PtAsTe in Pmn21 by HISS => volume 21.8 Å³/atom
Sr2HgO3 in R-3m, on the lattice of Ba2HgO3 by rev-vdW-DF2 => calculated smallest direct gap 2.046 eV